DFT results

[DD-PBE0 on HSE06 geometries] C (space group Fd-3m), Al on C's site next to Be on C's site, charge +1, spin 1, about C3v symmetry, nucleus: C with 4 C at 1.52 to 1.55 Å, 1.52 Å from the atom with the most spin, mean of 6 alike: isotropic ¹³C hyperfine coupling constant = -2.53 MHz, anisotropic ¹³C HFC A_aniso (A∥ = A_iso + 2A_aniso) = 1.85 MHz, local spin population from Voronoi analysis = 0.021 electrons